First-principles data

zinc monoxide, oxygen divacancy (V(O)–V(O)), charge +1, spin 1/2, about C1 symmetry, nucleus: Zn with 3 O at 1.95 to 1.97 Å, 5.58 Å from the atom with the most spin; r2SCAN on HSE06 geometries (remark: this charge is never the stable one); quadrupole coupling eQVzz/h of ⁶⁷Zn 23.0 MHz; net spin on the atom (in its Voronoi cell) 0.036 electrons